Formula, System, Theory, Remark, Distance from H to the nearest host atom [Å], Number of host atoms coordinating H
additional H atom in a-Ti47N33O20, "averaged over cells, highest saddle of the easiest percolating path", r2SCAN, a learned potential made the glass, 1.63, 3.3